Q: What does a learned potential, at 300 K with vibrations, on a structure that the potential relaxed and DFT didn't give for BeFe2(TeO3)4 [I-42d]?
A: The volume at 300 K with vibrations by a learned potential is 15.07 Å³ per atom.

Q: What does a learned potential, at 300 K with vibrations, on a structure that the potential relaxed and DFT didn't give for V8O [P4_2/mnm]?
A: The volume at 300 K with vibrations by a learned potential is 12.76 Å³ per atom.

Task: estimate the a learned potential, at 300 K with vibrations, on a structure that the potential relaxed and DFT didn't result for HgSc2Se4 [Fd-3m].
Answer: volume at 300 K with vibrations by a learned potential 25.22 Å³ per atom

Task: estimate the a learned potential, at 300 K with vibrations, on a structure that the potential relaxed and DFT didn't result for TiP2 [Pnma].
Answer: volume at 300 K with vibrations by a learned potential 14.21 Å³ per atom